DFT results

When Fe5Co3Ni2 [C2/m] is calculated with r²SCAN, the average distance from Ni to its 12 nearest neighbors is 2.553 Å.
We ran GGA-PBEsol on Fe2Co2Ni5Au3 [Cm] and found that its average distance from Ni to its 12 nearest neighbors is 2.588 Å and its average distance from Au to its 12 nearest neighbors is 2.624 Å.
We ran GGA-PBEsol on MnPd$_{4}$Cu$_{2}$Ni$_{2}$ [Imm2] and found that its average distance from Ni to its 12 nearest neighbors is 2.606 Å.
We ran r²SCAN on TiTa$_{5}$NiPt [Pmm2] and found that its average distance from Ni to its 12 nearest neighbors is 2.843 Å.
When Ir$_{2}$CoNiRh$_{2}$Al$_{8}$ [Imm2] is calculated with r²SCAN, the average distance from Ni to its 12 nearest neighbors is 2.643 Å.
When IrNiRu2Cu2 [C2/m] is calculated with GGA-PBEsol, the average distance from Ni to its 12 nearest neighbors is 2.599 Å and the average distance from Ru to its 12 nearest neighbors is 2.604 Å.
When Mn$_{3}$Fe$_{6}$Co$_{4}$Ni$_{2}$ [P-1] is calculated with GGA-PBEsol (remark: doubtful), the average distance from Ni to its 12 nearest neighbors is 2.448 Å.
We ran r²SCAN on NiPd$_{3}$Cu$_{2}$Sn$_{2}$ [Pmmm] and found that its average distance from Ni to its 12 nearest neighbors is 2.752 Å.
When V$_{2}$CuNi [C2/m] is calculated with r²SCAN, the average distance from Ni to its 12 nearest neighbors is 2.564 Å and the average distance from Cu to its 12 nearest neighbors is 2.565 Å.